{"formula": "epsilon-Au3In", "case": "r2SCAN structure, axes a < c < b", "xc": "HSE06 hybrid DFT", "ballistic conductance per area (across the (111) plane) [×10¹⁵ S/m²]": 0.804}
{"formula": "L12 TiIr3", "sg": "Pm-3m", "xc": "r2SCAN with spin–orbit coupling", "remark": "not checked against measurements", "ballistic conductance per area (across the (001) plane) [×10¹⁵ S/m²]": 0.880, "ballistic conductance per area (across the (110) plane) [×10¹⁵ S/m²]": 0.859, "ballistic conductance per area (across the (111) plane) [×10¹⁵ S/m²]": 0.862, "ballistic conductance per area (mean over all planes) [×10¹⁵ S/m²]": 0.869}
{"formula": "K4Au7Ge2", "sg": "R-3m", "case": "r2SCAN structure", "xc": "r2SCAN with spin–orbit coupling", "ballistic conductance per area (across the (0001) plane) [×10¹⁵ S/m²]": 0.214, "ballistic conductance per area (across the (10-10) plane) [×10¹⁵ S/m²]": 0.145, "ballistic conductance per area (across the (11-20) plane) [×10¹⁵ S/m²]": 0.143, "ballistic conductance per area (across the (10-11) plane) [×10¹⁵ S/m²]": 0.149}
{"formula": "L10 VRh", "case": "r2SCAN structure", "xc": "DFT (PBEsol)", "remark": "the lattice has imaginary phonons at 295 K in one or more functionals", "ballistic conductance per area (across the (001) plane) [×10¹⁵ S/m²]": 1.25, "ballistic conductance per area (across the (100) plane) [×10¹⁵ S/m²]": 1.38, "ballistic conductance per area (across the (110) plane) [×10¹⁵ S/m²]": 1.54, "ballistic conductance per area (across the (101) plane) [×10¹⁵ S/m²]": 1.46, "ballistic conductance per area (across the (111) plane) [×10¹⁵ S/m²]": 1.54}
{"formula": "rock-salt silver(I) fluoride", "sg": "Fm-3m", "case": "r2SCAN structure", "xc": "DFT (PBEsol)", "remark": "it has a gap, or nearly one, in some functional, so may be no metal; the lattice has imaginary phonons at 295 K in one or more functionals", "ballistic conductance per area (across the (001) plane) [×10¹⁵ S/m²]": 0.110, "ballistic conductance per area (across the (110) plane) [×10¹⁵ S/m²]": 0.124, "ballistic conductance per area (across the (111) plane) [×10¹⁵ S/m²]": 0.125}
{"formula": "LiHg3", "sg": "P63/mmc", "case": "r2SCAN structure", "xc": "DFT (PBEsol)", "ballistic conductance per area (across the (0001) plane) [×10¹⁵ S/m²]": 0.649, "ballistic conductance per area (across the (10-10) plane) [×10¹⁵ S/m²]": 0.512, "ballistic conductance per area (across the (11-20) plane) [×10¹⁵ S/m²]": 0.529, "ballistic conductance per area (across the (10-11) plane) [×10¹⁵ S/m²]": 0.620}
{"formula": "LaCoGe3", "sg": "I4mm", "case": "r2SCAN structure", "xc": "DFT (PBEsol)", "ballistic conductance per area (across the (001) plane) [×10¹⁵ S/m²]": 0.372, "ballistic conductance per area (across the (100) plane) [×10¹⁵ S/m²]": 0.346, "ballistic conductance per area (across the (110) plane) [×10¹⁵ S/m²]": 0.343, "ballistic conductance per area (across the (101) plane) [×10¹⁵ S/m²]": 0.364, "ballistic conductance per area (across the (111) plane) [×10¹⁵ S/m²]": 0.353}
{"formula": "Sr2Pd3P3", "sg": "Immm", "case": "r2SCAN structure, axes a < b < c", "xc": "HSE06 hybrid DFT", "ballistic conductance per area (across the (001) plane) [×10¹⁵ S/m²]": 0.126, "ballistic conductance per area (across the (100) plane) [×10¹⁵ S/m²]": 0.298, "ballistic conductance per area (across the (010) plane) [×10¹⁵ S/m²]": 0.285, "ballistic conductance per area (across the (110) plane) [×10¹⁵ S/m²]": 0.317, "ballistic conductance per area (across the (101) plane) [×10¹⁵ S/m²]": 0.297, "ballistic conductance per area (across the (011) plane) [×10¹⁵ S/m²]": 0.284}
{"formula": "LaPd2Si2", "sg": "I4/mmm", "case": "r2SCAN structure", "xc": "r2SCAN with spin–orbit coupling", "ballistic conductance per area (across the (001) plane) [×10¹⁵ S/m²]": 0.726, "ballistic conductance per area (across the (100) plane) [×10¹⁵ S/m²]": 0.519, "ballistic conductance per area (across the (110) plane) [×10¹⁵ S/m²]": 0.511, "ballistic conductance per area (across the (101) plane) [×10¹⁵ S/m²]": 0.579, "ballistic conductance per area (across the (111) plane) [×10¹⁵ S/m²]": 0.542}
{"formula": "niobium indium carbide MAX phase", "case": "r2SCAN structure", "xc": "r2SCAN meta-GGA", "ballistic conductance per area (across the (0001) plane) [×10¹⁵ S/m²]": 0.387, "ballistic conductance per area (across the (10-10) plane) [×10¹⁵ S/m²]": 0.554, "ballistic conductance per area (across the (11-20) plane) [×10¹⁵ S/m²]": 0.548, "ballistic conductance per area (across the (10-11) plane) [×10¹⁵ S/m²]": 0.551}
{"formula": "testibiopalladite (PdSbTe)", "case": "r2SCAN structure", "xc": "HSE06 hybrid DFT", "ballistic conductance per area (across the (001) plane) [×10¹⁵ S/m²]": 0.385, "ballistic conductance per area (across the (110) plane) [×10¹⁵ S/m²]": 0.350, "ballistic conductance per area (across the (111) plane) [×10¹⁵ S/m²]": 0.357}
{"formula": "NiAs-type NbS", "sg": "P63/mmc", "case": "r2SCAN structure", "xc": "r2SCAN meta-GGA", "remark": "the lattice has imaginary phonons at 295 K in one or more functionals", "ballistic conductance per area (across the (0001) plane) [×10¹⁵ S/m²]": 0.908, "ballistic conductance per area (across the (10-10) plane) [×10¹⁵ S/m²]": 0.971, "ballistic conductance per area (across the (11-20) plane) [×10¹⁵ S/m²]": 0.969, "ballistic conductance per area (across the (10-11) plane) [×10¹⁵ S/m²]": 0.964}